First-principles data

DFT (r2SCAN) predicts that a Si dangling bond (backed by two Si and one O) with added Br near the interface of SiO2 on Si0.75Ge0.25(001) strained to Si (0.8 Å into the Si0.75Ge0.25 from interface 2) (remark: one site in one model; shallow levels aren't counted; a lower structure may be missing) has a stable charge across the gap of Si0.75Ge0.25 of 0.00 e.